DFT results

We ran PBEsol+Gutzwiller on CaNi2Pb (P4mm) and found that its Gutzwiller mass enhancement m*/m is 1.05, its Sommerfeld coefficient γ per formula unit in the Gutzwiller approximation is 5.7 mJ/(mol K²) and its r.m.s. on-site magnetic moment per Cartesian component at the largest-moment site (Gutzwiller method) is 0.88 μ_B.